Crystal	System	Functional	Remark	Threshold recoil energy [eV]	Ratio of the threshold recoil energy to the frozen-atom removal energy
initially bare Si(100), with buckled dimers (p(2×2)), then modified (added H: 8.5 per nm²)	recoil ejection of H from the surface, kick along the outward normal to the H atom, which has 1 H-Si bond to the surface and is outermost, 1.18 nm² cell at 0 K	r²SCAN molecular dynamics	this method missed its lab check on differences between elements' cohesive energies	3.61	1.03